{"formula": "AgCu", "sg": "#141", "xc": "SevenNet-l3i5 (machine-learned potential)", "average volume per atom [Å3/atom]": 15.0}
{"formula": "MgTiF6", "sg": "Fm-3m", "xc": "LDA", "bulk modulus K [GPa]": 95}
{"formula": "B2 TiCo", "sg": "Pm-3m", "xc": "MS2", "density of states within about 0.4 eV of the Fermi energy [states/eV per atom]": 0.667, "spin polarisation of the electronic states near the Fermi level [%]": 61.64, "largest atomic spin magnetic moment [μB]": 1.299}
{"formula": "Pt4CuAl3", "sg": "P4/mmm", "xc": "r2SCAN", "density [g/cm³]": 13.59, "mean NN distance [Å]": 2.611, "length of lattice vector a [Å]": 3.167, "c [Å]": 11.27, "mean Pt-site bond distance (CN = 8) [Å]": 2.647}
{"formula": "Sc4Sb3As", "sg": "Pm-3m", "xc": "PET-OMAD-S (machine-learned potential)", "bulk modulus K [GPa]": 74}
{"formula": "As₄SnTl₂Zn", "sg": "#121", "xc": "MACE-MPA-0 (machine-learned potential)", "average volume per atom [Å3/atom]": 28.7}
{"formula": "infinite-layer LaNiO₂", "case": "-3% equibiaxial strain in (100)", "xc": "r2SCAN", "remark": "doubtful", "lowest q = 0 optical phonon frequency ν_opt (minus sign if imaginary) [1/cm]": 108.7}
{"formula": "Ir₂PtRh₃Ti₂", "sg": "#69", "xc": "PBEsol", "polycrystalline longitudinal elastic wave velocity vl [km s⁻¹]": 5.926, "transverse elastic wave velocity in the polycrystal [km s⁻¹]": 3.419, "elastic Debye temperature θD [K]": 469.2}
{"formula": "ZnCu5", "sg": "P4/mmm", "xc": "HSE06", "average volume per atom [Å3/atom]": 12.3}
{"formula": "cinnabar-type HgTe", "case": "+3.6% [112̄0]/[0001] shear strain", "xc": "PBEsol+D3(BJ)", "strain energy Es [meV atom⁻¹]": 2.821, "shearing stress [GPa]": 0.895}
{"formula": "L12 Al₃Ta", "xc": "rev-vdW-DF2", "density of states within about 0.2 eV of the Fermi energy [states/eV per atom]": 0.546, "mean Fermi velocity ⟨vF⟩ [10⁵ m/s]": 5.933}
{"formula": "GeNiZr", "sg": "#186", "xc": "LDA", "computed band-gap energy [eV]": 0.00}